Calculated properties

formula & symmetry & case & theory & remark & result \\
\hline
metal-insulator-metal stack (amorphous Al2O3, Mo(110) electrodes, O excess of 6.2 atoms/nm²) & - & added Al atom (bonded to 3 O at 1.84 to 1.90 Å and 1 Mo at 2.75 Å; 1.0 Å outside the electrode's outer plane) at Al on Mo's site (1.0 Å outside the electrode's outer plane) in a stack & r2SCAN ΔSCF & atoms' shifts narrowly missed their lab check; one small model of the interface; the stack has a lower, rebuilt form; the shift's zero is unsure by a few tenths of an eV; the frozen core made Al's shifts 12% off in test molecules & Al 2p core-level shift relative to the mean binding energy 3 to 5.5 Å from the metal in defect-free amorphous Al2O3 -1.54 eV \\
clean Cu2O(111) & - & C atom (in C13H17HfO; bonded to 3 H and O) of reacted Hf(MeCp)2Me(OMe) (split into C13H17HfO (on O) and CH3 (on Cu)), adsorbed at an areal density of 0.81/nm² & PBEsol ΔSCF on r2SCAN+rVV10 geometries & its lab check passed, but had no case like this; another termination may be more stable; the surface is metastable, as it has a lower form; includes a rearrangement of the slab; other products may be lower & C 1s binding energy (referenced to the vacuum level of the adsorbate-free surface, calibrated to one measured line) 291.30 eV \\
a-InGaO (In:Ga = 1:1) & - & O atom (bonded to 3 Ga; 1.77 Å from the defect) at interstitial H (charge -1; as a hydroxyl; nearest metals Ga at 2.3 Å, Ga at 2.5 Å, In at 2.6 Å, Ga at 2.6 Å and In at 2.9 Å) & LAK on r2SCAN geometries & such values missed their lab check; a learned potential made the glass; metals trap two of the electrons, and in HSE06 such forms are almost never as stable as charge +1; includes a lasting rearrangement of the glass & ¹⁷O quadrupole coupling constant (C_Q) 3.74 MHz \\
diamond (carbon) & - & Sn_C-C_i, lowest-energy structure taken separately for each charge & hybrid DFT (HSE06) & depends on the cell's size; the spin is unsure & defect level E(0/-1) − Ev, hydrostatic strain with ΔV/V₀ = -1.5% 3.108 eV; defect level E(0/-1) − Ev, hydrostatic strain with ΔV/V₀ = +1.5% 3.081 eV; defect level (0/-1) above Ev with -2% biaxial strain in the (001) plane, in the energetically preferred orientation 2.894 eV; defect level (0/-1) above Ev with +2% biaxial strain in the (001) plane, in the energetically preferred orientation 2.793 eV; ε(0/-1) − E_VBM for the lowest-energy orientation under [110] uniaxial stress at -1% strain 3.008 eV; ε(0/-1) − E_VBM for the lowest-energy orientation under [110] uniaxial stress at +1% strain 3.014 eV \\
BN & F-43m & interstitial Pt & hybrid DFT (HSE06) & a lower state may be missing; the guest may have taken a host atom's site; a further charge may be stable; this method missed its lab check & minimum stable charge state -1 e \\
trimolybdenum silicide (Mo3Si) & Pm-3n & Cu_Si defect, chemical potentials bounded by the elemental phases or spontaneous vacancy formation, competing compounds not considered & PBEsol on r2SCAN geometries & not checked against measurements & solution energy of Cu under Mo-rich conditions, relative to bulk Cu 0.12 eV; solution energy of Cu under Si-rich conditions, relative to bulk Cu 1.60 eV \\
Na on free-standing pristine 1L 1H-WSe2 under +6% biaxial strain (tensile) & - & - & r2SCAN+rVV10 & not checked against measurements & trans-sheet penetration energy barrier measured from the as-landed position 2.96 eV \\
aqueous peroxyacetic-acid/HF oxidation of the Ge-Si bond in Ge(SiH3)2(OH)-SiH3 (a SiGe cluster model) & - & extra explicit H2O: 3, etchant: 1 M and preassociated, oxidation: single-step & LC-ωPBE-D3(BJ)/SMD//B3LYP-D4 & this method missed its lab check; ωB97M-V's barriers for Ge and SiGe are far above those from measured etch rates & Δ‡G at 25 °C (greatest increase from the reactants or any preceding local minimum, counting those off the path) 88.0 kJ mol⁻¹; per-bond log10 TST rate (rate in s⁻¹) for 1 M preassociated etchant at T = 25 °C -2.6 \\
reaction Al(CH3CH(CH2)CH3)3(g) + 1/2 [Cu(iPr-amd)]2(g) → CuAl(s) + HiPr-amd(g) + 3 CH3C(CH2)CH3(g) + H2(g) & - & HiPr-amd: N,N'-diisopropylacetamidine, iPr-amd: N,N'-diisopropylacetamidinate & rev-vdW-DF2 & this method missed its lab check, putting depositions too far uphill & ΔE_rxn (electronic) 0.95 eV; reaction free energy at 200 °C with each gas at 1 bar -2.04 eV; reaction free energy at 300 °C with each gas at 1 bar -2.59 eV; reaction free energy at 400 °C with each gas at 1 bar -3.13 eV \\
gaseous Se(NEt2)(OH) & - & name: (diethylamido)(hydroxo)selenium & ωB97M-V without VV10//ωB97X-D3(BJ) & - & permanent electric dipole moment 1.97 D \\
gaseous W(NtBu) & - & name: (tert-butylimido)tungsten & binary-encounter-Bethe (BEB) theory on G0W0 levels//ωB97X-D3(BJ) & not checked against measurements & maximum total electron-impact ionization cross section 21.2 Å²; electron impact energy at maximum σ_ion 66 eV \\
SiBrCl3* → SiBrCl2* + Cl* on the Si/Ti-terminated C54-TiSi2(131) surface (lattice parameters a < b < c) & - & - & RPBE//rev-vdW-DF2 & not checked against measurements & reaction energy with each species adsorbed separately -2.32 eV \\